Simulation summary

Compound & Space group & Case & Functional & Remark & Result \\
\hline
Al3Cu2Ni(10-10) surface & P-3m1 & film thickness 3.6 Å & revPBE & - & density of states within about 0.2 eV of the Fermi level 0.476 states/eV per atom \\
CuGaI4 & C2/m & freestanding sheet, 1-layer-thick film & DFT-r2SCAN & doubtful: it includes the strain energy of another functional's geometry & energy of formation -0.5 eV per atom \\